First-principles data

In3Au6BiSb2 (Cm)
functional: MVS
computed band gap E_g: 0.0 eV

La3YBi4 (Cmmm)
functional: HSE06 hybrid DFT
computed band gap E_g: 0.0 eV

Ba2Au2Sn (C2/m)
functional: HSE06 hybrid DFT
computed band gap E_g: 0.0 eV

Pt4Au5 (110) (I4/mmm), 18.1 Å thin film
functional: SG4
computed band gap E_g: 0.0 eV

Ca3MgIn (001) (Cmcm), 8.2 Å thin film
functional: DFT (PBEsol)
computed band gap E_g: 0.0 eV

YPd2Sb (10-10) (P6_3/mmc), 11.7 Å thin film
functional: HSE03
computed band gap E_g: 0.0 eV

PbSn2Te3 (100) (Immm), 9.0 Å thin film
functional: N12
computed band gap E_g: 0.7 eV

Li12As2BiP (Imm2)
functional: B1WC
computed band gap E_g: 1.0 eV